In experiments on unstrained MgO (Fm-3m), the band gap is 7.8 eV (direct). According to GW (G0W0@PBEsol), MgO (space group Fm-3m) (+2% biaxial strain in the (110) plane) has a calculated VBM–CBM gap of 6.7 eV.